DFT results

1. Co$_3$Al (Fm$\bar{3}$m), (1 1 0) face, 4.0 Å film: HSE06 hybrid DFT theoretical bandgap energy 0.0 eV
2. Rb$_2$NbO$_3$F, (100) film, about 10 Å thick, with K for the outermost Rb: HSEsol theoretical bandgap energy 2.1 eV
3. CaCu$_4$Zn$_2$ (I4/mmm), (1 0 1) face, 11.7 Å film: HSE12s theoretical bandgap energy 0.0 eV
4. Sn2HgBi2 (P4/mbm): MS0 theoretical bandgap energy 0.0 eV
5. Ti$_2$ZnN (Cmcm): DFT-LDA theoretical bandgap energy 0.0 eV
6. SrPd$_2$Sb (Pnma), (1 0 0) face, 11.6 Å film: HISS+SOC theoretical bandgap energy 0.0 eV
7. MnPt$_6$Zn$_5$ (Cmmm), (0 1 0) face, 6.0 Å film: HSE06 hybrid DFT (remark: not the ground state) theoretical bandgap energy 0.0 eV
8. Li3TbBi2 (P-3m1): EV93 theoretical bandgap energy 0.0 eV
9. Al2SiSe (I-42d), (110) surface, 10.1 Å film: MS-PBEl theoretical bandgap energy 0.8 eV
10. W4B3 (C2/m), (010) surface, 7.7 Å film: r2SCAN meta-GGA theoretical bandgap energy 0.0 eV
11. Al$_2$O$_3$ (aluminum(III) oxide) (C2/c), (0 1 0) face, 11.5 Å film: HSE06 hybrid DFT theoretical bandgap energy 5.3 eV; vs experiment: bulk Al2O3 (α, R-3c): band gap 8.7 eV (single crystal)
12. ZrAuIn (P6$_3$/mmc), (11$\bar{2}$0) face, 9.6 Å film: r2SCAN meta-GGA theoretical bandgap energy 0.0 eV